Simulation summary

adsorbed SiH3CH3 on Co/Si-terminated CoSi2(110) was studied in detailed balance with unit sticking on optB88-vdW//rev-vdW-DF2 (remark: the same calculation in rev-vdW-DF2 missed its lab check on binding energies; some starts fell apart, so it may be short-lived), where its log10 of the thermal desorption rate constant k_des in s⁻¹ at 200 °C equals 11.1, its log10 of the thermal desorption rate constant k_des in s⁻¹ at 300 °C equals 11.6 and its log10 of the thermal desorption rate constant k_des in s⁻¹ at 400 °C equals 12.0. Within detailed balance with unit sticking on r2SCAN+rVV10//rev-vdW-DF2, Al(CH2CHCH2)I2/NiAl(100) (Al-terminated) (remark: the same calculation in rev-vdW-DF2 missed its lab check on binding energies) is found to have a log10 of the thermal desorption rate constant k_des in s⁻¹ at 200 °C of -22.0, a log10 of the thermal desorption rate constant k_des in s⁻¹ at 300 °C of -14.8 and a log10 of the thermal desorption rate constant k_des in s⁻¹ at 400 °C of -9.7. Ir(EtCp)(cod) adsorbed on Ir(100) (cod: 1,5-cyclooctadiene) was studied in detailed balance with unit sticking on rev-vdW-DF2 (remark: this method missed its lab check on binding energies), where its log10 of the thermal desorption rate constant k_des in s⁻¹ at 200 °C equals -0.9, its log10 of the thermal desorption rate constant k_des in s⁻¹ at 300 °C equals 2.5 and its log10 of the thermal desorption rate constant k_des in s⁻¹ at 400 °C equals 4.7. AlCl2I on the Al/Cu-terminated η2-CuAl(001) surface, with a the longest and b the shortest cell axis was studied in detailed balance with unit sticking on r2SCAN+rVV10//rev-vdW-DF2 (remark: the same calculation in rev-vdW-DF2 missed its lab check on binding energies), where its log10 of the thermal desorption rate constant k_des in s⁻¹ at 200 °C equals -7.5, its log10 of the thermal desorption rate constant k_des in s⁻¹ at 300 °C equals -3.2 and its log10 of the thermal desorption rate constant k_des in s⁻¹ at 400 °C equals -0.2. Within detailed balance with unit sticking on rev-vdW-DF2, Rh(acac)3 adsorbed on the mixed Al/Rh-terminated (110) surface of RhAl (acac: acetylacetonate) (remark: this method missed its lab check on binding energies) is found to have a log10 of the thermal desorption rate constant k_des in s⁻¹ at 200 °C of 5.8, a log10 of the thermal desorption rate constant k_des in s⁻¹ at 300 °C of 8.8 and a log10 of the thermal desorption rate constant k_des in s⁻¹ at 400 °C of 10.8. Al(C2H5)Cl2 adsorbed on θ-CuAl2(101) (Al/Cu-terminated) was studied in detailed balance with unit sticking on r2SCAN+rVV10//rev-vdW-DF2 (remark: the same calculation in rev-vdW-DF2 missed its lab check on binding energies), where its log10 of the thermal desorption rate constant k_des in s⁻¹ at 200 °C equals -0.3, its log10 of the thermal desorption rate constant k_des in s⁻¹ at 300 °C equals 2.7 and its log10 of the thermal desorption rate constant k_des in s⁻¹ at 400 °C equals 4.8. Within detailed balance with unit sticking on r2SCAN+rVV10//rev-vdW-DF2, adsorbed Al(CH3CH(CH2)CH3)3 on the aluminum-terminated (10-11) surface of Ni2Al3 (remark: the same calculation in rev-vdW-DF2 missed its lab check on binding energies; some starts fell apart, so it may be short-lived) is found to have a log10 of the thermal desorption rate constant k_des in s⁻¹ at 200 °C of 2.2, a log10 of the thermal desorption rate constant k_des in s⁻¹ at 300 °C of 5.1 and a log10 of the thermal desorption rate constant k_des in s⁻¹ at 400 °C of 7.1. adsorbed Ti(C6H6)2 on Si/Ti-terminated Ti5Si3(0001) was studied in detailed balance with unit sticking on rev-vdW-DF2 (remark: this method missed its lab check on binding energies), where its log10 of the thermal desorption rate constant k_des in s⁻¹ at 200 °C equals -8.5, its log10 of the thermal desorption rate constant k_des in s⁻¹ at 300 °C equals -3.7 and its log10 of the thermal desorption rate constant k_des in s⁻¹ at 400 °C equals -0.4. Within detailed balance with unit sticking on RPBE//rev-vdW-DF2, adsorbed HCN on Al/Ru-terminated RuAl(110) (remark: the same calculation in rev-vdW-DF2 missed its lab check on binding energies) is found to have a log10 of the thermal desorption rate constant k_des in s⁻¹ at 200 °C of 1.9, a log10 of the thermal desorption rate constant k_des in s⁻¹ at 300 °C of 4.6 and a log10 of the thermal desorption rate constant k_des in s⁻¹ at 400 °C of 6.4. Within detailed balance with unit sticking on rev-vdW-DF2, Al(C2H5)2F* on Al-terminated D0₂₃ (tI16) ZrAl3(110) (remark: this method missed its lab check on binding energies; some starts fell apart, so it may be short-lived) is found to have a log10 of the thermal desorption rate constant k_des in s⁻¹ at 200 °C of 1.0, a log10 of the thermal desorption rate constant k_des in s⁻¹ at 300 °C of 4.0 and a log10 of the thermal desorption rate constant k_des in s⁻¹ at 400 °C of 6.1. chd adsorbed on Mo/Si-terminated tetragonal MoSi2(110) (chd: 1,3-cyclohexadiene) was studied in detailed balance with unit sticking on optB88-vdW//rev-vdW-DF2 (remark: the same calculation in rev-vdW-DF2 missed its lab check on binding energies), where its log10 of the thermal desorption rate constant k_des in s⁻¹ at 200 °C equals -0.5, its log10 of the thermal desorption rate constant k_des in s⁻¹ at 300 °C equals 2.9 and its log10 of the thermal desorption rate constant k_des in s⁻¹ at 400 °C equals 5.2. Ni(111) with adsorbed CH3C(CH2)CH3 was studied in detailed balance with unit sticking on r2SCAN+rVV10//rev-vdW-DF2 (remark: the same calculation in rev-vdW-DF2 missed its lab check on binding energies), where its log10 of the thermal desorption rate constant k_des in s⁻¹ at 200 °C equals 3.3, its log10 of the thermal desorption rate constant k_des in s⁻¹ at 300 °C equals 5.8 and its log10 of the thermal desorption rate constant k_des in s⁻¹ at 400 °C equals 7.5. Rh(acac)(cod) adsorbed on Rh(100) (acac: acetylacetonate, cod: 1,5-cyclooctadiene) was studied in detailed balance with unit sticking on r2SCAN+rVV10//rev-vdW-DF2 (remark: the same calculation in rev-vdW-DF2 missed its lab check on binding energies; some starts fell apart, so it may be short-lived), where its log10 of the thermal desorption rate constant k_des in s⁻¹ at 200 °C equals -23.5, its log10 of the thermal desorption rate constant k_des in s⁻¹ at 300 °C equals -15.9 and its log10 of the thermal desorption rate constant k_des in s⁻¹ at 400 °C equals -10.7. HN(CH3)2 on the Sc/Si-terminated ScSi(010) surface (c < a < b setting) was studied in detailed balance with unit sticking on optB88-vdW//rev-vdW-DF2 (remark: the same calculation in rev-vdW-DF2 missed its lab check on binding energies), where its log10 of the thermal desorption rate constant k_des in s⁻¹ at 200 °C equals 3.9, its log10 of the thermal desorption rate constant k_des in s⁻¹ at 300 °C equals 6.0 and its log10 of the thermal desorption rate constant k_des in s⁻¹ at 400 °C equals 7.5. Within detailed balance with unit sticking on r2SCAN+rVV10//rev-vdW-DF2, Zr(N(CH3)2)3Cp adsorbed on Si-terminated ZrSi2(021) (axes c < a < b) (remark: the same calculation in rev-vdW-DF2 missed its lab check on binding energies) is found to have a log10 of the thermal desorption rate constant k_des in s⁻¹ at 200 °C of 5.5, a log10 of the thermal desorption rate constant k_des in s⁻¹ at 300 °C of 8.1 and a log10 of the thermal desorption rate constant k_des in s⁻¹ at 400 °C of 9.9.